First-principles data

revPBE predicts that the (1 0 0) face of Ga3PAs2 [Imm2] (6.0 Å film) has an ionization potential of 5.00 eV.